Calculated properties

[r²SCAN] NiAl3Si2O10 (space group Pca21): volume = 10.5 Å³ per atom
[r2SCAN+rVV10] InGeI3 (space group R-3): volume = 39.2 Å³ per atom